- NaIrH2Cl8 in C2/m: r²SCAN+rVV10 modulus of the iridium nuclear quadrupole coupling e²Qq/h 563 MHz, highest zero-field quadrupole resonance frequency of the Ir nuclei 281 MHz
- Mg₂InIrO₆ in R3: r2SCAN meta-GGA modulus of the iridium nuclear quadrupole coupling e²Qq/h 518 MHz, highest zero-field quadrupole resonance frequency of the Ir nuclei 260 MHz
- Sc₄RuIr₂ in R-3m: r2SCAN meta-GGA modulus of the iridium nuclear quadrupole coupling e²Qq/h 14.2 MHz, highest zero-field quadrupole resonance frequency of the Ir nuclei 7.12 MHz
- MgRh₃Ir₂ in C2/m: r2SCAN meta-GGA modulus of the iridium nuclear quadrupole coupling e²Qq/h 78.2 MHz, highest zero-field quadrupole resonance frequency of the Ir nuclei 43.3 MHz
- Mo₂IrPt in Pmmm: r2SCAN meta-GGA modulus of the iridium nuclear quadrupole coupling e²Qq/h 155 MHz, highest zero-field quadrupole resonance frequency of the Ir nuclei 81.5 MHz, electric field gradient V_zz at Pt 7.19 ×10²¹ V/m², η of the EFG at Pt 0.97
- ScPd4Au in Cmmm: r2SCAN meta-GGA modulus of the gold nuclear quadrupole coupling e²Qq/h 229 MHz, highest zero-field quadrupole resonance frequency of the Au nuclei 114 MHz
- MgAu₂Al in P4/mmm: r2SCAN meta-GGA modulus of the magnesium nuclear quadrupole coupling e²Qq/h 0.195 MHz, highest zero-field quadrupole resonance frequency of the Mg nuclei 0.059 MHz, electric field gradient V_zz at Au -0.98 ×10²¹ V/m², η of the EFG at Au 0.00
- Cs₂AuVS₄ in Fddd: r²SCAN+rVV10 modulus of the gold nuclear quadrupole coupling e²Qq/h 182 MHz, highest zero-field quadrupole resonance frequency of the Au nuclei 91.2 MHz
- LaIrPd in Imma: r2SCAN meta-GGA modulus of the iridium nuclear quadrupole coupling e²Qq/h 453 MHz, highest zero-field quadrupole resonance frequency of the Ir nuclei 227 MHz
- TaNbIr₂ in P4/mmm: r2SCAN meta-GGA modulus of the niobium nuclear quadrupole coupling e²Qq/h 1.94 MHz, highest zero-field quadrupole resonance frequency of the Nb nuclei 0.323 MHz, electric field gradient V_zz at Ir 4.33 ×10²¹ V/m², η of the EFG at Ir 0.00, modulus of the iridium nuclear quadrupole coupling e²Qq/h 85.3 MHz, highest zero-field quadrupole resonance frequency of the Ir nuclei 42.7 MHz
- Sr₆IrAu in C2/m: r²SCAN+rVV10 modulus of the gold nuclear quadrupole coupling e²Qq/h 79.8 MHz, highest zero-field quadrupole resonance frequency of the Au nuclei 40.3 MHz
- La₂MgAl₂ in P4/mbm: r2SCAN meta-GGA modulus of the magnesium nuclear quadrupole coupling e²Qq/h 7.17 MHz, highest zero-field quadrupole resonance frequency of the Mg nuclei 2.15 MHz
- YRh₂IrGa₄ in R-3m: r2SCAN meta-GGA modulus of the iridium nuclear quadrupole coupling e²Qq/h 52.4 MHz, highest zero-field quadrupole resonance frequency of the Ir nuclei 26.2 MHz
- MnIrAl₂ in I4/mmm: r2SCAN meta-GGA modulus of the iridium nuclear quadrupole coupling e²Qq/h 341 MHz, highest zero-field quadrupole resonance frequency of the Ir nuclei 171 MHz
- Ba₂AuZn₆Al in C2/m: r2SCAN meta-GGA modulus of the gold nuclear quadrupole coupling e²Qq/h 156 MHz, highest zero-field quadrupole resonance frequency of the Au nuclei 86.3 MHz
- ScPd₁₄Au in P4/mmm: r2SCAN meta-GGA modulus of the gold nuclear quadrupole coupling e²Qq/h 32.1 MHz, highest zero-field quadrupole resonance frequency of the Au nuclei 16.1 MHz
- Na₂PdIrF₈ in P-1: r2SCAN meta-GGA modulus of the iridium nuclear quadrupole coupling e²Qq/h 511 MHz, highest zero-field quadrupole resonance frequency of the Ir nuclei 256 MHz
- La₂Pt₄AuP₃ in P-4m2: r2SCAN meta-GGA modulus of the gold nuclear quadrupole coupling e²Qq/h 101 MHz, highest zero-field quadrupole resonance frequency of the Au nuclei 50.3 MHz
- LiIrTl₂H₆ in P-3m1: r2SCAN meta-GGA modulus of the iridium nuclear quadrupole coupling e²Qq/h 164 MHz, highest zero-field quadrupole resonance frequency of the Ir nuclei 81.8 MHz
- Nb₃AuGa in P2₁3: r2SCAN meta-GGA modulus of the gold nuclear quadrupole coupling e²Qq/h 198 MHz, highest zero-field quadrupole resonance frequency of the Au nuclei 98.8 MHz
- BaAu₆Al in R-3m: r2SCAN meta-GGA modulus of the gold nuclear quadrupole coupling e²Qq/h 162 MHz, highest zero-field quadrupole resonance frequency of the Au nuclei 81.2 MHz
- BaIr₄In₂Ge₄ in I-42m: r2SCAN meta-GGA modulus of the iridium nuclear quadrupole coupling e²Qq/h 317 MHz, highest zero-field quadrupole resonance frequency of the Ir nuclei 159 MHz
- Ba₂LaIr in R3m: r2SCAN meta-GGA modulus of the iridium nuclear quadrupole coupling e²Qq/h 168 MHz, highest zero-field quadrupole resonance frequency of the Ir nuclei 83.9 MHz
- Ba₆MgIn in I4/mmm: r2SCAN meta-GGA modulus of the indium nuclear quadrupole coupling e²Qq/h 13.2 MHz, highest zero-field quadrupole resonance frequency of the In nuclei 2.20 MHz